Simulation summary

the (100) CuMoRh<sub>2</sub> surface (I4/mmm) (3.8 Å thick layer) was studied in PBEsol, where its surface energy γ equals 2.71 J/m².